Ca3MgTi4O12 (space group Pm) by DFT-r2SCAN -> ΔH_f -3.40 eV atom⁻¹
tetragonal ScMnGe (space group I4/mmm), (001) slab, slab thickness = 13.4 Å by DFT-r2SCAN -> net magnetic moment μ 1.27 Bohr magnetons per atom
zinc-blende BaS by DFT-PBEsol -> a-axis length 6.951 Å, crystallographic density D_x 3.350 g/cm3, average nearest-neighbor distance ⟨d_NN⟩ 3.010 Å, S–neighbour distance averaged over the 4 closest atoms 3.010 Å; vs expt.: BaS (Fm-3m): density 4200 kg/m³, or 4.2 g/cm³ (298 K)
TlSe-type In0.5Ga0.5Te, Ge_Ga, 1 in every 8 substituted by DFT-r2SCAN -> computed occupied-unoccupied gap 0.000 eV
Ta5Mo2 (space group I4/mmm), (100) surface, 8.1 Å film by DFT-r2SCAN -> average nearest-neighbor distance ⟨d_NN⟩ 2.702 Å, film thickness t from the outermost nuclear positions 6.312 Å, minimum interatomic distance 2.597 Å
Bi4S3Te3 (space group Cm) by rev-vdW-DF2 -> mean atomic volume 30.1 A^3/atom
rhombohedral LaPd2Ga (space group R-3m), (11-20) slab, slab thickness = 4.4 Å by rev-vdW-DF2 -> work function φ 3.92 eV
tetragonal Na2Fe2OSe2 (space group I4/mmm) by HSE12s (remark: doubtful) -> computed band gap E_g 2.15 eV
MgZr2In (space group P4/mmm), Ga substituting for In, 1 in 8 by DFT (LDA) -> DOS within ~0.4 eV of E_F 0.827 states/eV per atom
monoclinic ordered RbCl0.8I0.2 (space group C2/m), (110) slab, slab thickness = 13.4 Å by HSE12 -> computed lowest direct band-gap energy E_dir 5.134 eV
rhombohedral ordered Cd0.6Hg0.2Zn0.2S (space group R3m) by Stillinger-Weber (force field) -> G_VRH 36.93 GPa, modulus of elasticity (Hill average) 94.28 GPa, C11 124.2 GPa, C12 44.49 GPa, C13 42.06 GPa, C33 127.2 GPa
Ta4Ag7PdCu4 (space group I4mm) by DFT-r2SCAN -> crystallographic density D_x 12.16 g/cm3, average nearest-neighbor distance ⟨d_NN⟩ 2.709 Å, a-axis length 5.588 Å, c 16.09 Å, Ag–neighbour distance averaged over the 12 closest atoms 2.818 Å, Pd–neighbour distance averaged over the 12 closest atoms 2.786 Å